Relaxed structures from a DFT study of one Kr atom in amorphous LaAlO3

They can include metastable forms, forms that only their symmetry keeps from distorting, and reference structures, such as a clean host or a free molecule. Many lattices were held, and may come from another functional. Learned potentials proposed many of the starting structures, and made any amorphous part.

A cell of the film with one added Kr (21 Al, 1 Kr, 21 La and 63 O atoms), relaxed in r2SCAN+rVV10:
106
Lattice="11.3085 -0.0974 0.2055 -0.0969 11.4172 0.0077 0.2044 0.0072 11.6078" pbc="T T T"
O 11.002 3.216 0.41
Al 9.405 4.219 0.533
O 1.018 5.87 0.5
La 3.515 5.853 0.45
Al 1.242 10.404 0.677
O 8.148 5.76 0.756
O 0.876 0.698 0.926
O 2.475 3.633 0.942
O 5.217 4.068 0.896
O 6.39 10.147 0.856
O 3.727 1.229 1.168
O 8.254 3.008 1.198
Al 0.631 4.352 1.344
O 4.726 7.706 1.461
Al 4.129 2.895 1.579
O 0.104 9.244 1.589
La 10.042 7.194 1.755
O 8.893 -0.025 1.998
O 10.237 4.873 2.067
Al 7.65 10.083 2.108
O 8.126 8.405 2.271
La 4.5 10.335 2.274
La 6.92 4.794 2.443
O 2.113 10.42 2.444
O 5.785 2.172 2.579
La 1.669 1.414 2.826
O 0.989 4.015 3.046
O 3.291 5.907 3.061
Al 4.491 7.201 3.14
La 7.972 1.625 3.214
Al 0.621 9.799 3.159
O 3.606 3.13 3.377
Al 2.525 4.504 3.734
O 6.052 6.61 3.687
O 6.791 10.477 3.676
Al 4.855 2.027 4.04
O 3.893 8.627 3.979
O 11.249 11.134 4.052
O 3.9 0.555 4.157
O 8.24 3.91 4.216
O 9.843 6.862 4.189
O 0.856 8.504 4.365
La 7.682 7.942 4.683
La 10.423 4.536 4.799
O 0.324 2.194 5.072
Al 2.492 8.664 5.051
O 9.004 1.072 5.338
Al 10.692 0.605 5.375
O 5.918 2.152 5.373
O 2.034 4.301 5.41
Al 10.78 7.653 5.467
Kr 4.727 5.115 5.742
Al 3.507 0.186 5.827
O 9.682 8.906 6.014
O 2.489 10.161 5.96
Al 1.515 2.796 6.212
La 6.979 11.322 6.19
O 2.841 7.506 6.279
La 7.327 3.818 6.472
O 11.183 6.323 6.529
O 2.759 1.599 6.554
O 7.848 6.259 6.615
O 6.682 8.812 6.735
O 10.951 -0.061 6.981
O 4.742 11.321 6.973
O 9.477 3.893 7.096
La 1.987 5.724 7.39
La 4.371 8.889 7.437
Al 9.847 9.919 7.428
O 0.976 3.439 7.715
Al 7.02 7.336 7.729
O 7.089 1.702 7.8
O 5.354 6.769 8.016
O 8.435 10.78 7.981
La 9.567 1.786 8.245
La 4.754 2.051 8.208
La 1.288 11.168 8.528
La 9.725 5.84 8.642
O 6.125 4.059 8.657
O 10.802 9.19 8.669
O 2.856 9.615 8.908
O 3.494 4.667 9.124
Al 5.102 5.422 9.107
O 7.972 7.395 9.198
O 0.716 5.772 9.317
O 11.304 1.324 9.671
O 2.902 1.358 9.766
La 1.444 3.279 9.992
O 5.277 9.061 10.005
La 7.09 10.833 10.037
O 8.428 1.342 10.328
O 9.245 4.211 10.321
O 5.444 1.136 10.371
Al 3.563 9.086 10.405
Al 10.5 9.155 10.397
O 5.592 6.005 10.672
Al 1.033 6.847 10.656
O 2.612 7.642 10.735
O 0.528 10.287 10.731
La 7.075 3.193 10.766
O 10.774 7.529 10.979
O 9.013 9.846 10.979
Al 3.864 0.713 11.096
La 6.964 7.7 11.431
O 3.211 10.425 11.542
La 10.261 0.74 11.732

A cell of the film with one added Kr (21 Al, 1 Kr, 21 La and 63 O atoms), relaxed in r2SCAN+rVV10:
106
Lattice="11.3085 -0.0974 0.2055 -0.0969 11.4172 0.0077 0.2044 0.0072 11.6078" pbc="T T T"
La 3.654 5.677 0.35
O 10.942 3.074 0.496
Al 9.433 4.289 0.512
Al 1.163 10.471 0.692
O 8.119 5.759 0.751
O 0.866 0.76 0.937
O 2.428 3.465 0.89
O 5.246 3.792 0.942
O 6.213 10.11 0.901
O 3.879 1.123 1.208
O 8.265 3.086 1.202
Al 0.678 4.294 1.242
Al 3.945 2.825 1.503
O 5.148 7.104 1.555
La 9.889 7.346 1.703
O 8.74 -0.019 1.818
O 10.429 5.089 1.82
O 11.253 9.36 1.848
Kr 1.638 7.237 2.134
Al 7.537 10.088 2.086
O 7.954 8.395 2.292
La 6.847 4.801 2.483
O 2.073 10.49 2.543
La 4.495 10.462 2.458
La 1.576 1.455 2.848
O 1.045 4.089 2.995
O 3.627 5.604 3.144
La 8.306 1.706 3.204
Al 0.543 9.905 3.212
O 3.564 2.96 3.266
Al 4.684 6.982 3.265
O 6.232 2.49 3.495
O 6.773 10.475 3.695
Al 2.609 4.388 3.756
O 3.907 8.49 3.775
O 11.131 11.24 4.037
O 6.119 6.416 4.116
O 9.883 6.994 4.136
O 8.41 4.072 4.161
O 4.163 0.653 4.374
Al 4.78 2.313 4.393
O 0.848 8.672 4.457
La 7.707 7.982 4.715
La 10.473 4.617 4.871
Al 2.57 8.626 4.943
O 0.275 2.237 5.079
Al 10.674 0.632 5.439
O 8.991 1.048 5.373
O 2.182 4.149 5.414
Al 10.793 7.727 5.468
Al 3.54 0.18 5.933
O 4.891 3.062 5.937
O 2.686 10.078 5.875
O 2.968 7.436 6.116
O 9.661 8.935 6.062
Al 1.492 2.74 6.25
La 7.083 4.12 6.245
La 6.954 11.268 6.16
O 11.262 6.339 6.421
O 7.952 6.364 6.592
O 2.531 1.394 6.687
O 6.646 8.831 6.783
O 10.926 -0.057 7.015
O 9.327 3.97 7.017
O 4.758 11.336 7.087
La 2.182 5.666 7.261
O 7.049 1.813 7.351
La 4.34 8.858 7.458
Al 9.795 9.95 7.481
O 0.907 3.524 7.662
Al 7.022 7.337 7.717
O 5.373 6.635 7.867
O 8.364 10.81 8.004
La 9.396 1.877 8.127
La 4.729 2.145 8.161
La 9.76 5.829 8.516
O 6.266 4.018 8.613
La 1.239 11.219 8.575
O 10.737 9.204 8.714
O 2.754 9.541 8.904
Al 5.179 5.332 9.01
O 0.77 5.976 9.012
O 3.58 4.56 9.058
O 7.951 7.324 9.188
O 11.211 1.387 9.596
O 2.835 1.381 9.848
La 1.363 3.33 9.945
O 5.218 9.008 9.987
La 7.034 10.79 10.107
O 8.338 1.36 10.237
O 5.438 1.081 10.346
O 9.353 4.244 10.307
Al 3.508 9.077 10.402
Al 10.476 9.111 10.437
Al 1.134 6.783 10.5
O 5.677 5.811 10.605
La 7.099 3.267 10.772
O 2.701 7.572 10.796
O 0.413 10.365 10.762
O 8.904 9.584 11.042
Al 3.869 0.678 11.092
O 10.955 7.535 11.053
La 6.994 7.626 11.42
O 1.412 5.406 11.541
O 3.122 10.406 11.549
La 10.249 0.819 11.651

A cell of the film with one added Kr (21 Al, 1 Kr, 21 La and 63 O atoms), relaxed in r2SCAN+rVV10:
106
Lattice="11.3085 -0.0974 0.2055 -0.0969 11.4172 0.0077 0.2044 0.0072 11.6078" pbc="T T T"
O 11.071 3.298 0.401
Al 9.45 4.244 0.466
La 3.588 5.998 0.512
O 8.256 5.713 0.597
O 1.044 6.013 0.551
O 2.488 3.809 0.783
Al 1.262 10.479 0.754
O 0.834 0.755 1.022
O 5.386 3.861 1.046
O 6.242 10.128 0.978
O 8.346 2.971 1.132
O 3.827 1.311 1.165
Al 0.663 4.456 1.344
Al 3.94 3.017 1.43
O 5.357 6.932 1.68
La 10.144 7.215 1.744
O 0.234 9.227 1.655
O 8.775 11.315 1.882
Al 7.689 9.937 2.013
O 10.244 4.888 2.063
O 8.102 8.218 2.204
La 7.001 4.997 2.393
O 2.212 10.504 2.498
La 4.652 10.689 2.561
La 1.62 1.463 2.921
O 1.071 4.066 3.031
La 8.126 1.621 3.142
O 3.3 5.941 3.147
O 3.716 3.196 3.199
Al 0.777 9.77 3.219
Al 4.712 6.982 3.345
O 5.95 1.418 3.612
O 4.067 8.577 3.719
O 6.964 10.178 3.71
Al 2.614 4.492 3.766
O 0.03 11.154 3.928
O 9.866 6.894 4.149
O 8.145 3.908 4.166
O 6.101 6.321 4.209
O 0.988 8.393 4.337
O 3.504 0.833 4.377
Al 4.622 2.216 4.385
La 7.748 7.974 4.693
La 10.353 4.487 4.813
Al 2.709 8.444 4.851
O 0.276 2.188 5.041
O 9.03 0.972 5.203
Al 10.7 0.556 5.379
O 2.279 4.019 5.408
Al 10.861 7.593 5.428
O 2.699 9.897 5.825
Al 3.316 0.101 5.943
O 4.933 3.04 5.856
O 3.218 7.241 5.983
La 6.924 11.309 6.023
O 9.824 8.838 6.144
Al 1.461 2.675 6.251
La 6.997 4.203 6.292
O 11.284 6.147 6.343
O 8.034 6.363 6.612
O 6.669 8.803 6.778
O 4.736 11.356 6.822
O 2.417 1.312 6.852
O 10.888 -0.013 7.015
O 9.287 3.928 6.983
La 2.223 5.549 7.214
O 7.043 1.846 7.309
La 4.403 8.832 7.41
Al 9.719 10.02 7.45
O 0.846 3.544 7.606
Al 7.086 7.323 7.725
Kr 1.13 8.297 7.824
O 5.452 6.598 7.889
O 8.244 10.86 7.874
La 9.354 1.861 8.115
La 4.736 2.086 8.098
La 9.79 5.699 8.53
O 6.267 3.989 8.688
La 1.169 11.309 8.72
O 3.605 4.469 8.861
O 10.426 9.641 8.947
O 3.127 10.003 8.906
Al 5.162 5.31 9.041
O 8.025 7.282 9.194
O 0.91 5.749 9.298
O 11.219 1.478 9.661
O 2.858 1.473 9.88
La 1.426 3.375 9.911
O 5.325 8.941 10.065
La 7.059 10.76 10.102
O 8.356 1.294 10.244
O 9.334 4.121 10.237
O 5.474 1.075 10.332
Al 3.617 9.22 10.382
O 5.531 5.847 10.647
Al 1.11 6.881 10.62
Al 10.377 9.217 10.602
O 2.677 7.743 10.671
La 7.068 3.188 10.779
O 10.863 7.572 10.926
O 0.418 10.378 10.877
Al 3.894 0.741 11.091
O 8.804 9.569 11.268
La 7.085 7.582 11.389
O 3.189 10.488 11.565
La 10.263 0.965 11.726

A cell of the film with one added Kr (21 Al, 1 Kr, 21 La and 63 O atoms), relaxed in r2SCAN+rVV10:
106
Lattice="11.3085 -0.0974 0.2055 -0.0969 11.4172 0.0077 0.2044 0.0072 11.6078" pbc="T T T"
O 11.066 3.27 0.42
Al 9.436 4.216 0.484
O 8.255 5.759 0.599
O 0.99 6.031 0.611
La 3.585 6.055 0.556
Al 1.241 10.385 0.667
O 2.476 3.884 0.798
O 0.819 0.677 0.951
O 6.273 10.111 0.99
O 5.334 3.971 1.062
O 3.692 1.399 1.198
O 8.253 3.043 1.184
Al 0.635 4.457 1.364
Al 3.924 3.088 1.464
O 0.053 9.306 1.6
O 5.319 6.999 1.734
La 10.114 7.195 1.77
O 8.832 -0.075 1.946
O 10.208 4.848 2.093
Al 7.631 9.997 2.117
O 8.1 8.289 2.173
La 6.989 5.051 2.361
O 2.15 10.42 2.453
La 4.583 10.698 2.459
La 1.573 1.473 2.822
O 1.059 4.082 3.057
O 5.862 1.413 3.206
La 8.071 1.672 3.167
O 3.736 3.254 3.23
O 3.272 5.98 3.198
Al 0.643 9.821 3.15
Al 4.677 7.028 3.41
Al 2.601 4.502 3.785
O 6.925 10.199 3.784
O 4.04 8.614 3.862
O 9.812 6.843 4.147
O 11.264 11.139 4.074
O 8.079 3.976 4.174
O 0.876 8.414 4.234
O 3.493 0.837 4.264
Al 4.697 2.154 4.255
O 6.061 6.35 4.287
La 7.744 8.036 4.669
La 10.256 4.481 4.835
Al 2.547 8.525 4.832
O 0.255 2.227 5.017
O 8.99 1.074 5.315
Al 10.671 0.604 5.381
O 2.339 4.004 5.44
Al 10.8 7.619 5.39
O 5.314 2.764 5.738
Al 3.253 0.142 5.827
O 2.474 9.985 5.815
O 9.793 8.948 5.939
O 2.965 7.365 6.057
Al 1.431 2.688 6.237
La 6.908 4.512 6.238
La 7.017 11.26 6.173
O 11.235 6.256 6.403
O 8.194 6.536 6.581
O 4.684 11.274 6.643
O 2.433 1.356 6.8
O 6.655 8.849 6.811
O 10.96 -0.017 6.986
O 9.143 3.973 6.989
La 1.966 5.586 7.13
La 4.348 8.953 7.172
Al 9.917 9.922 7.392
O 0.7 3.551 7.557
O 5.704 6.354 7.692
Al 7.149 7.381 7.71
O 6.912 1.254 7.921
O 8.471 10.687 7.954
La 4.725 2.039 8.088
La 9.347 1.919 8.188
O 6.387 3.854 8.6
O 3.697 4.279 8.618
La 9.768 5.777 8.616
La 1.228 11.232 8.613
O 10.838 9.177 8.653
Al 5.249 5.151 8.93
O 3.101 9.876 8.873
Kr 3.427 7.022 9.077
O 8.013 7.34 9.22
O 0.898 5.865 9.37
O 11.201 1.412 9.606
O 2.803 1.485 9.824
La 1.338 3.336 9.883
La 7.015 10.917 9.923
O 9.364 4.133 10.246
O 8.379 1.352 10.332
O 5.284 8.949 10.251
O 5.412 1.229 10.437
Al 10.42 9.161 10.362
Al 3.575 9.316 10.466
O 5.515 5.751 10.564
Al 1.017 6.991 10.75
O 0.427 10.328 10.736
La 7.016 3.198 10.814
O 8.901 9.819 10.915
O 10.708 7.549 10.966
Al 3.817 0.877 11.116
O 2.404 8.115 11.176
La 7.069 7.709 11.387
O 3.191 10.637 11.555
La 10.23 0.72 11.685

A cell of the film with one added Kr (21 Al, 1 Kr, 21 La and 63 O atoms), relaxed in r2SCAN+rVV10:
106
Lattice="11.4109 -0.0648 0.4733 -0.0711 11.2932 -0.0575 0.4808 -0.0543 11.5943" pbc="T T T"
O 3.609 5.185 0.146
O 2.898 8.966 0.141
O 10.195 10.902 0.375
La 0.411 8.752 0.465
O 5.532 9.673 0.671
La 7.314 10.963 0.709
O 9.518 2.436 0.796
Kr 7.734 7.677 0.902
O 5.586 1.495 1.119
Al 1.328 2.544 1.214
La 8.328 4.371 1.422
La 3.826 10.852 1.462
Al 10.051 0.948 1.558
Al 0.482 5.65 1.566
O 1.232 4.12 1.971
O 2.434 1.439 2.083
O 1.514 6.967 2.139
La 3.455 4.949 2.403
O 4.874 6.867 2.362
O 0.599 10.237 2.38
O 11.384 1.59 2.57
O 8.831 0.261 2.654
Al 5.777 2.21 2.725
Al 1.135 0.551 2.926
O 10.389 5.252 2.907
O 10.27 8.03 2.883
O 7.232 3.136 3.003
O 7.852 6.236 3.431
O 4.713 3.409 3.493
O 5.19 0.778 3.634
Al 9.531 6.613 3.593
Al 2.145 7.659 3.631
Al 5.004 8.038 3.677
O 3.421 8.901 3.665
O 6.197 9.379 3.782
Al 11.04 9.173 3.971
Al 9.029 0.125 4.376
O 2.828 6.248 4.391
O 0.842 8.457 4.52
O 1.552 0.469 4.584
La 6.394 4.91 4.639
Al 5.893 10.904 4.593
La 11.015 3.456 4.669
O 2.033 3.579 4.728
O 9.776 9.945 4.879
O 9.91 1.457 5.06
La 3.56 1.962 5.219
O 5.51 7.26 5.187
O 7.52 0.072 5.273
O 8.678 4.158 5.449
O 9.68 6.814 5.358
La 7.699 8.424 5.535
Al 2.373 5.091 5.604
La 2.543 9.911 6.025
O 4.836 10.83 6.009
O 0.745 5.41 6.114
O 5.687 3.081 6.356
Al 8.906 5.581 6.406
La 7.987 2.2 6.725
O 3.625 4.865 6.811
O 7.342 6.243 6.76
La 11.355 0.686 6.971
O 2.451 0.874 7
O 10.759 2.972 7.035
La 11.235 7.56 7.105
O 2.519 7.873 7.094
O 0.381 9.83 7.118
O 6.595 9.222 7.481
La 4.965 7.061 7.615
Al 4.815 3.863 7.676
Al 5.436 10.575 7.661
Al 11.353 4.411 7.834
O 9.873 5.428 7.856
O 9.181 0.585 8.137
O 9.145 8.263 8.097
O 6.342 0.628 8.438
O 4.159 9.82 8.583
O 5.577 5.049 8.702
O 7.933 3.21 8.828
O 0.692 3.884 8.807
O 0.732 6.693 8.815
Al 2.095 7.813 8.792
Al 7.631 8.692 8.844
O 4.044 2.924 8.95
Al 7.863 0.305 9.222
La 2.378 1.286 9.303
O 11.547 0.838 9.426
La 7.873 5.468 9.39
O 3.482 7.082 9.575
O 6.594 7.516 9.607
O 1.721 9.325 9.69
La 10.596 9.955 9.709
O 8.033 10.017 9.918
La 10.117 2.562 10.043
La 2.614 4.787 9.982
Al 3.39 9.8 10.18
La 6.034 2.662 10.553
O 7.98 1.234 10.688
Al 11.073 6.321 10.688
O 9.824 5.108 10.806
O 3.67 0.111 10.897
O 1.92 2.728 11.13
O 10.666 7.988 11.057
O 7.119 4.421 11.466
O 0.852 6.024 11.486
La 5.111 7.291 11.559

A cell of the film with one added Kr (21 Al, 1 Kr, 21 La and 63 O atoms), relaxed in r2SCAN+rVV10:
106
Lattice="11.4109 -0.0648 0.4733 -0.0711 11.2932 -0.0575 0.4808 -0.0543 11.5943" pbc="T T T"
La 1.025 8.63 0.435
O 6.112 9.059 0.726
La 8.365 9.101 0.793
Al 1.142 2.397 0.887
La 4.829 11.059 0.869
O 9.25 2.653 1.12
La 8 4.903 1.235
O 4.95 2.717 1.267
Al 0.415 5.555 1.438
Al 9.748 0.973 1.508
O 2.355 1.237 1.49
O 1.225 4.017 1.551
O 1.581 6.709 2.122
La 3.46 4.644 2.171
O 0.597 10.151 2.242
O 11.3 1.447 2.364
O 4.88 6.542 2.406
O 10.228 5.245 2.606
O 10.17 8.069 2.647
Al 1.263 0.478 2.65
Al 5.68 2.479 2.804
O 8.872 0.424 2.924
O 7.144 3.395 3.05
O 7.783 6.4 3.171
O 5.496 0.816 3.374
Al 9.491 6.636 3.378
La 9.323 2.91 3.625
Al 5.021 7.906 3.556
O 6.165 9.299 3.594
Al 2.128 7.276 3.708
O 3.376 8.522 3.705
Al 11.056 9.076 3.797
O 4.618 3.447 3.862
O 1.758 0.534 4.321
O 0.792 8.26 4.331
Al 6.001 10.846 4.386
Al 9.112 -0.02 4.61
O 2.495 5.811 4.575
La 6.166 4.99 4.824
O 9.813 9.745 4.798
Kr 11.561 4.159 5.007
O 9.651 6.744 5.129
O 5.521 7.266 5.138
O 7.476 11.095 5.28
O 9.796 1.38 5.409
La 3.901 1.791 5.428
La 7.704 8.392 5.391
O 8.416 4.028 5.505
La 2.512 9.847 5.724
O 4.92 10.768 5.813
O 2.242 3.139 5.947
Al 2.499 4.881 6.084
Al 8.888 5.545 6.186
La 0.443 1.276 6.388
O 5.816 2.92 6.62
O 4.153 5.076 6.66
O 7.382 6.261 6.691
O 0.341 10.014 6.77
O 2.708 0.584 7.035
La 11.24 7.643 6.966
O 2.433 7.953 6.999
La 8.08 2.085 7.252
O 6.732 9.151 7.344
O 1.341 5.245 7.373
O 9.941 5.566 7.533
Al 5.584 10.496 7.463
La 5.007 7.148 7.633
Al 4.921 3.923 7.749
O 10.684 2.97 7.937
O 9.247 8.313 8.022
Al 11.167 4.602 8.29
O 6.493 0.455 8.396
O 4.41 9.573 8.399
Al 2.049 8.003 8.701
O 0.407 0.875 8.776
O 5.773 5.014 8.786
O 0.396 7.418 8.848
Al 7.72 8.697 8.751
O 9.11 0.7 8.932
O 3.861 3.13 8.919
La 2.613 1.134 9.269
La 8.045 5.569 9.281
O 7.993 3.219 9.361
La 10.7 10.058 9.449
O 3.304 7.053 9.503
O 6.657 7.502 9.467
O 1.998 9.55 9.653
Al 7.631 0.174 9.766
La 2.364 4.868 9.953
O 10.863 4.878 10.015
Al 3.742 9.752 10.008
O 8.119 9.814 10.023
La 10.288 2.303 10.257
O 4.22 0.092 10.553
La 5.833 3.065 10.634
O 1.411 2.624 10.775
Al 10.902 6.685 10.763
O 6.946 0.853 11.212
O 9.189 6.595 11.316
O 6.861 5.052 11.392
O 0.802 6.236 11.444
O 10.916 8.501 11.377
O 4.01 4.957 11.49
La 5.385 7.076 11.504
O 3.868 8.982 11.592
O 10.192 -0.1 11.732

A cell of the film with one added Kr (21 Al, 1 Kr, 21 La and 63 O atoms), relaxed in r2SCAN+rVV10:
106
Lattice="11.4109 -0.0648 0.4733 -0.0711 11.2932 -0.0575 0.4808 -0.0543 11.5943" pbc="T T T"
La 1.038 8.688 0.423
La 4.732 0.454 0.791
O 6.988 7.709 0.809
Al 1.147 2.463 0.966
La 8.373 9.356 1.044
O 9.356 2.658 1.163
O 5.056 2.736 1.28
La 7.711 5.514 1.357
Al 9.799 0.994 1.492
Al 0.471 5.649 1.509
O 2.399 1.371 1.646
O 1.167 4.065 1.658
O 1.641 6.904 2.055
La 3.486 4.58 2.212
O 0.524 10.196 2.181
O 11.319 1.458 2.409
O 5.01 6.395 2.544
Kr 3.374 9.98 2.628
O 8.888 0.126 2.727
Al 1.22 0.504 2.684
Al 5.869 2.556 2.823
O 10.324 5.377 2.769
O 10.137 8.139 2.769
O 7.297 3.521 3.046
O 5.645 0.861 3.311
La 9.591 3.171 3.534
O 7.868 6.524 3.594
Al 9.589 6.708 3.597
O 6.118 9.224 3.566
Al 5.112 7.72 3.736
Al 2.05 7.156 3.776
O 4.719 3.43 3.857
Al 11.093 9.147 3.865
O 2.195 5.491 4.222
O 1.681 0.409 4.345
O 3.463 8.015 4.271
Al 6.019 10.817 4.317
O 0.826 8.292 4.371
Al 9.102 -0.004 4.472
La 6.292 4.931 4.912
O 9.906 9.862 4.894
O 9.776 1.445 5.157
O 7.498 11.045 5.198
La 3.811 1.789 5.334
O 9.84 6.749 5.329
O 5.715 7.206 5.295
O 8.556 4.064 5.497
La 7.788 8.387 5.507
O 1.946 3.018 5.672
O 4.907 10.801 5.727
Al 2.29 4.735 5.788
La 2.51 9.792 5.877
La 0.313 1.18 6.261
Al 8.988 5.53 6.29
O 5.772 2.967 6.543
O 3.919 4.991 6.481
O 1.071 5.371 6.835
O 7.483 6.239 6.784
O 0.366 9.938 6.925
O 2.666 0.625 6.958
La 8.092 2.112 7.13
La 11.29 7.554 7.125
O 2.427 7.897 7.137
O 6.7 9.201 7.385
Al 5.547 10.548 7.395
O 10.45 2.878 7.577
Al 4.771 3.94 7.611
La 4.908 7.139 7.592
O 9.909 5.53 7.747
Al 11.199 4.381 8.026
O 6.405 0.532 8.323
O 9.186 8.333 8.264
O 4.303 9.678 8.304
O 5.592 5.06 8.655
O 3.747 3.146 8.793
Al 2.079 8.015 8.832
O 9.042 0.664 8.878
Al 7.596 8.753 8.866
O 0.481 7.317 9.003
O 11.691 0.903 9.178
La 2.469 1.198 9.174
O 7.909 3.275 9.192
La 7.975 5.633 9.227
O 6.491 7.529 9.451
La 10.565 10.147 9.469
O 3.327 7.075 9.619
Al 7.527 0.266 9.685
O 11.55 4.224 9.712
O 2.014 9.565 9.766
La 2.303 4.834 9.928
Al 3.795 9.86 9.976
O 7.819 9.908 10.165
La 10.184 2.398 10.264
O 4.149 0.253 10.446
La 5.802 3.227 10.476
O 1.545 2.566 10.868
Al 10.931 6.783 10.882
O 9.505 5.853 11.042
O 6.952 1.097 11.097
O 6.783 5.077 11.292
O 4.004 4.893 11.524
O 0.812 6.262 11.492
La 5.307 7.011 11.454
O 10.719 8.458 11.497
O 4.117 9.115 11.522
O 10.285 -0.007 11.657

A cell of the film (21 Al, 21 La and 63 O atoms), relaxed in r2SCAN+rVV10:
105
Lattice="11.4109 -0.0648 0.4733 -0.0711 11.2932 -0.0575 0.4808 -0.0543 11.5943" pbc="T T T"
La 1.019 8.608 0.418
O 7.041 7.645 0.756
Al 1.164 2.401 1.004
La 8.362 9.349 1.01
La 4.596 0.199 1.052
O 9.44 2.633 1.17
O 4.95 2.647 1.318
La 7.774 5.481 1.32
Al 9.852 0.961 1.509
Al 0.416 5.564 1.481
O 2.427 1.268 1.644
O 1.135 3.993 1.744
O 1.566 6.821 2.025
La 3.455 4.611 2.231
O 0.682 10.081 2.223
O 11.365 1.363 2.456
O 4.949 6.487 2.462
O 8.894 0.14 2.735
Al 1.293 0.406 2.702
Al 5.827 2.576 2.821
O 10.269 5.353 2.767
O 10.155 8.123 2.75
O 7.274 3.531 3.001
O 5.558 0.921 3.418
O 6.09 9.368 3.386
La 9.558 3.134 3.565
O 7.828 6.567 3.573
Al 9.561 6.712 3.59
Al 2.122 7.314 3.636
Al 5.028 7.911 3.552
O 3.383 8.527 3.694
O 4.723 3.5 3.869
Al 11.115 9.104 3.864
O 1.798 0.359 4.347
O 2.53 5.75 4.268
Al 5.989 10.849 4.338
O 0.824 8.248 4.392
Al 9.11 -0.018 4.476
La 6.235 5.041 4.844
O 9.917 9.842 4.866
O 9.768 1.424 5.192
O 5.512 7.377 5.178
O 7.498 11.012 5.186
O 9.763 6.793 5.328
La 3.858 1.857 5.389
O 1.965 3.105 5.503
O 8.505 4.102 5.481
La 7.72 8.421 5.457
Al 2.318 4.821 5.732
La 2.543 9.83 5.786
O 4.93 10.795 5.791
La 0.366 1.217 6.257
Al 8.911 5.572 6.286
O 5.8 3.017 6.57
O 3.87 4.99 6.606
O 0.939 5.41 6.595
O 7.371 6.283 6.726
O 0.403 9.978 6.898
O 2.676 0.677 6.962
La 11.273 7.594 7.089
O 2.495 7.936 7.11
La 8.086 2.107 7.196
O 6.701 9.194 7.398
Al 5.556 10.544 7.471
O 10.425 2.879 7.565
La 4.92 7.162 7.616
Al 4.802 3.943 7.679
O 9.825 5.528 7.749
Al 11.17 4.411 7.938
O 9.215 8.366 8.204
O 6.429 0.517 8.408
O 4.344 9.694 8.432
O 5.542 5.09 8.745
O 3.809 3.066 8.836
Al 2.105 8.052 8.805
Al 7.636 8.733 8.856
O 9.044 0.704 9.019
O 0.526 7.298 8.964
O 11.72 0.925 9.155
La 2.5 1.14 9.223
La 7.904 5.556 9.25
O 7.849 3.211 9.263
O 6.53 7.521 9.461
La 10.573 10.16 9.465
O 11.675 4.215 9.582
O 3.343 7.125 9.643
Al 7.527 0.236 9.806
O 2.02 9.568 9.798
La 2.381 4.834 9.891
Al 3.796 9.843 10.095
O 7.907 9.86 10.171
La 10.288 2.44 10.275
O 4.116 0.232 10.609
La 5.776 3.065 10.598
Al 10.943 6.715 10.814
O 1.54 2.549 10.902
O 9.545 5.719 10.954
O 6.835 0.883 11.273
O 6.768 4.984 11.356
O 0.792 6.154 11.449
La 5.324 6.967 11.471
O 10.685 8.371 11.461
O 3.977 4.891 11.55
O 10.373 -0.064 11.691
O 4.081 9.113 11.681

A cell of the film with one added Kr (21 Al, 1 Kr, 21 La and 63 O atoms), relaxed in r2SCAN+rVV10:
106
Lattice="11.3335 0.2882 -0.0086 0.2871 11.6971 -0.0425 -0.0135 -0.0481 11.3917" pbc="T T T"
O 6.223 3.984 -0.015
O 0.73 9.894 -0.024
Al 6.578 5.7 0.059
Al 2.477 9.669 0.069
O 3.033 8.032 0.407
Al 10.634 9.228 0.424
La 11.201 1.081 0.611
Al 2.323 3.804 0.577
O 5.139 1.35 0.788
O 9.493 3.044 0.906
O 8.048 6.287 0.86
O 5.383 6.703 0.897
La 10.289 5.254 1.023
O 1.57 5.325 1.06
O 1.171 2.651 1.193
Al 5.384 3.033 1.223
O 3.165 10.842 1.156
O 3.774 3.626 1.528
Al 4.044 7.478 1.748
O 9.243 0.466 2.067
La 5.664 11.017 2.109
O 10.472 9.452 2.234
O 7.623 9.743 2.432
O 4.918 8.774 2.577
Al 9.117 10.615 2.643
O 6.366 3.061 2.682
La 7.129 7.529 2.706
Al 1.797 5.719 2.82
Al 2.443 10.751 2.751
O 0.884 0.25 2.866
O 3.328 6.558 3.033
La 2.515 2.074 3.111
La 8.765 2.624 3.074
O 0.412 6.728 3.133
O 9.526 4.894 3.182
Al 0.297 8.419 3.409
O 1.846 9.255 3.412
O 3.781 11.317 3.739
O 2.076 4.329 3.903
O 6.568 0.508 3.983
Al 6.044 2.171 4.177
O 8.905 7.453 4.541
O 9.019 10.66 4.459
O 4.395 2.406 4.582
O 5.881 6.949 4.578
Al 9.673 5.774 4.677
La 4.404 5.014 4.792
La 4.029 8.876 4.849
O 9.763 1.885 5.121
O 11.015 9.112 5.072
La 0.311 11.562 5.079
Al 9.242 9.054 5.218
O 1.7 1.528 5.283
O 7.175 2.883 5.258
Al 7.398 11.105 5.264
O 11.154 5.678 5.601
O 5.749 10.439 5.69
O 8.612 5.092 5.927
O 3.1 7 6.061
La 3.751 0.6 6.186
Al 8.399 2.119 6.22
La 1.319 3.635 6.165
O 7.846 9.386 6.292
O 2.599 10.427 6.373
La 7.302 6.816 6.531
O 7.54 0.555 6.676
O 3.38 4.057 6.667
La 0.788 7.249 6.676
O 5.387 5.609 7.023
O 11.19 0.461 7.365
Al 4.206 6.867 7.411
O 5.172 8.358 7.434
Al 6.305 9.747 7.391
O 9.085 2.551 7.798
O 9.392 7.081 7.808
La 10.044 4.869 7.853
O 5.657 11.312 8.103
O 0.876 5.475 8.155
Al 6.726 0.759 8.263
Kr 9.932 10.028 8.275
Al 10.554 1.703 8.367
O 3.313 1.761 8.36
O 0.476 2.666 8.361
La 1.637 10.471 8.493
La 4.612 3.997 8.617
O 6.247 2.385 8.653
O 1.255 8.241 8.674
O 3.73 6.495 9.047
O 7.153 9.226 9.011
Al 1.896 2.251 9.312
O 7.474 0.294 9.78
O 6.617 6.348 9.837
O 10.119 1.352 9.996
La 8.772 7.38 9.958
O 3.393 9.934 9.978
O 9.399 4.914 10.08
La 1.581 6.46 10.104
La 5.108 8.205 10.109
O 1.718 0.757 10.22
O 2.528 3.667 10.225
La 4.205 0.334 10.29
La 8.222 2.698 10.336
Al 7.607 10.372 10.366
O 9.04 9.651 11.14
O 6.055 10.237 11.221
O 10.8 7.505 11.295
